We ran BEEF-vdW on the Zr(Ta)[0] defect (site 1 of 3) in ZrTa5Mo6 in C2/m, monoclinic (cell size N_atoms = 24) and found that its electronic DOS in a window of about ±0.4 eV centered on the Fermi energy is 1.013 states/eV per atom.
When the Hf(Sc)[0] defect in Ba3Sc2HfO9 in P-3m1, trigonal (cell size N_atoms = 30) is calculated with GAM, the electronic DOS in a window of about ±0.4 eV centered on the Fermi energy is 0.742 states/eV per atom.
When VGe2 in P6222 is calculated with DFT-r2SCAN, the electronic DOS in a window of about ±0.4 eV centered on the Fermi energy is 0.493 states/eV per atom, the Hill-averaged shear modulus GH is 114.2 GPa, the modulus of elasticity (Hill average) is 272.2 GPa, the second-order elastic constant C11 is 280.1 GPa, the second-order elastic constant C12 is 63.11 GPa and the second-order elastic constant C13 is 70.78 GPa.
We ran r2SCAN+SOC on the Sn(V)[0] defect in Ta3V4Sn in P4/mmm, tetragonal (cell size N_atoms = 32) and found that its electronic DOS in a window of about ±0.4 eV centered on the Fermi energy is 1.025 states/eV per atom.
We ran DFT-HSE06 on the Va(C)[0] defect (next to 1 Ge and 3 Si) in Ge5Si5C2 in P1, triclinic (cell size N_atoms = 24) and found that its electronic DOS in a window of about ±0.4 eV centered on the Fermi energy is 0.142 states/eV per atom.
When LaRhBN in P4/nmm, tetragonal is calculated with DFT-PBEsol, the electronic DOS in a window of about ±0.4 eV centered on the Fermi energy is 0.215 states/eV per atom.
When PtNiSb4 in P2/m is calculated with AM05, the electronic DOS in a window of about ±0.4 eV centered on the Fermi energy is 0.372 states/eV per atom.
When the Ar(i)[0] defect in Th3P4-type La3Te4 (cell size N_atoms = 28) is calculated with DFT-r2SCAN, the electronic DOS in a window of about ±0.4 eV centered on the Fermi energy is 0.653 states/eV per atom.
When the Rh(Ta) defect in alpha-Ta2C (substitution level 1/18) is calculated with r2SCAN+rVV10, the electronic DOS in a window of about ±0.4 eV centered on the Fermi energy is 0.308 states/eV per atom.
We ran optB88-vdW on the Ir(i)[0] defect in Y4Ir7Ge6 in Im-3m, cubic (cell size N_atoms = 34) and found that its electronic DOS in a window of about ±0.4 eV centered on the Fermi energy is 0.379 states/eV per atom.
When Sc3Hf2N4 in C2/m, monoclinic is calculated with DFT-r2SCAN, the electronic DOS in a window of about ±0.4 eV centered on the Fermi energy is 0.330 states/eV per atom.
We ran HSE03 on BaAgSi in Immm, orthorhombic and found that its electronic DOS in a window of about ±0.4 eV centered on the Fermi energy is 0.551 states/eV per atom.
When the Ge(C) defect (site 3 of 5) in W2TiSi2C5 in R3m, rhombohedral (substitution level 1/20) is calculated with DFT-HSE06, the electronic DOS in a window of about ±0.4 eV centered on the Fermi energy is 0.284 states/eV per atom.
When the Ca(La) defect in La4Sn3 in I-43d, cubic (12.5% Ca doping) is calculated with HISS, the electronic DOS in a window of about ±0.4 eV centered on the Fermi energy is 0.502 states/eV per atom.
When the Va(Pd)[0] defect (site 2 of 2) in Pt5Pd3 in P4/mmm, tetragonal (cell size N_atoms = 32) is calculated with SG4, the electronic DOS in a window of about ±0.4 eV centered on the Fermi energy is 1.537 states/eV per atom.
We ran DFT-r2SCAN on the Va(C)[0] defect (site 1 of 2) in V4C3 in Cmmm, orthorhombic (cell size N_atoms = 28) and found that its electronic DOS in a window of about ±0.4 eV centered on the Fermi energy is 0.632 states/eV per atom.
We ran DFT-r2SCAN on the Co(Ru)[0] defect (next to 1 Co, 5 Ru and 8 Ti) in Ti3TaRu3Co in P4mm, tetragonal (cell size N_atoms = 32) and found that its electronic DOS in a window of about ±0.4 eV centered on the Fermi energy is 0.415 states/eV per atom, its spin polarization near the Fermi level is 38.06 %, its total magnetic moment per cell is 7.951 μ_B and its largest single-site spin moment (m_max) is 1.660 μ_B.
We ran r2SCAN+SOC on the Va(Sr)[0] defect in SrSnS2F in P4/nmm, tetragonal (cell size N_atoms = 40) (remark: doubtful) and found that its electronic DOS in a window of about ±0.4 eV centered on the Fermi energy is 0.254 states/eV per atom.
We ran DFT-PBEsol on MnAuCuAl in F-43m, cubic and found that its electronic DOS in a window of about ±0.4 eV centered on the Fermi energy is 0.361 states/eV per atom, its spin polarization near the Fermi level is -14.95 % and its largest single-site spin moment (m_max) is 3.515 μ_B.
When Hf3Ti4N7 in R-3m is calculated with rev-vdW-DF2, the electronic DOS in a window of about ±0.4 eV centered on the Fermi energy is 0.368 states/eV per atom.
We ran DFT (LDA) on Y2Ti2Ga2B in C2/m, monoclinic and found that its electronic DOS in a window of about ±0.4 eV centered on the Fermi energy is 1.013 states/eV per atom.
We ran DFT-PBEsol on the Sn(Al) defect in CoPtNi2Al4 in I4/mmm, tetragonal (substitution level 1/16) and found that its electronic DOS in a window of about ±0.4 eV centered on the Fermi energy is 0.513 states/eV per atom, its spin polarization near the Fermi level is -12.86 %, its total magnetic moment per cell is 3.08 μ_B and its largest single-site spin moment (m_max) is 0.659 μ_B.
When the Au(Cu) defect (site 1 of 2) in PtCu6Zn in P-6m2, hexagonal (substitution level 1/18) is calculated with AM05, the electronic DOS in a window of about ±0.4 eV centered on the Fermi energy is 0.346 states/eV per atom.
We ran rev-vdW-DF2 on Zn substituting for Fe in Nb6FeSn in Pm-3 (1 in 4) and found that its electronic DOS in a window of about ±0.4 eV centered on the Fermi energy is 1.023 states/eV per atom, its spin polarization near the Fermi level is 8.44 %, its total magnetic moment per cell is 1.275 μ_B and its largest single-site spin moment (m_max) is 0.781 μ_B.
We ran DFT-PBEsol on the Sr(i)[0] defect in Sr6AuN in C2/m, monoclinic (cell size N_atoms = 32) and found that its electronic DOS in a window of about ±0.4 eV centered on the Fermi energy is 0.808 states/eV per atom.
We ran HSE12s on Hf7TiC6N2 in Cm, monoclinic and found that its electronic DOS in a window of about ±0.4 eV centered on the Fermi energy is 0.120 states/eV per atom.
When the P(C) defect in Mo2BC in Cmcm, orthorhombic (substitution level 1/8) is calculated with DFT-r2SCAN, the electronic DOS in a window of about ±0.4 eV centered on the Fermi energy is 0.372 states/eV per atom.
When the Va(Ta)[0] defect (site 2 of 3) in Ta3WMo8 in P1, triclinic (cell size N_atoms = 24) is calculated with vdW-DF, the electronic DOS in a window of about ±0.4 eV centered on the Fermi energy is 0.697 states/eV per atom.
We ran DFT-r2SCAN on the Nb(Al) defect in B20 PdAl (substitution level 1/16) and found that its electronic DOS in a window of about ±0.4 eV centered on the Fermi energy is 0.204 states/eV per atom.
When Ta substituting for Nb in Hf2NbSb in P4/mmm (12.5% Ta) is calculated with DFT-HSE06, the electronic DOS in a window of about ±0.4 eV centered on the Fermi energy is 0.497 states/eV per atom.
When the B(P) defect in Zr4CuP in P4/mcc, tetragonal (substitution level 1/4) is calculated with DFT-HSE06, the electronic DOS in a window of about ±0.4 eV centered on the Fermi energy is 0.715 states/eV per atom.
When Sc5ZrIn4 in P4/mmm, tetragonal is calculated with DFT-r2SCAN, the electronic DOS in a window of about ±0.4 eV centered on the Fermi energy is 0.792 states/eV per atom.